Calculated properties

O vacancy near the interface of amorphous Al₂O₃ on the (001) surface of bixbyite In₂O₃, layer: amorphous Al₂O₃, distance from interface 1: 1.9 Å, bonded atoms: 3 Al / HSE (remark: one site in one model; one charge is only metastable; includes a wider rearrangement of the stack; not converged with the cell's size; a lower structure may be missing; this method missed its lab check) / ε(+2/0) relative to the valence band maximum of bixbyite In₂O₃: 4.36 eV / transition level below conduction band of bixbyite In2O3 (+2/0): -1.76 eV / (+2/0) charge transition level above the VBM of amorphous Al₂O₃: 4.46 eV / E_CBM(a-Al₂O₃) − ε(+2/0): 0.98 eV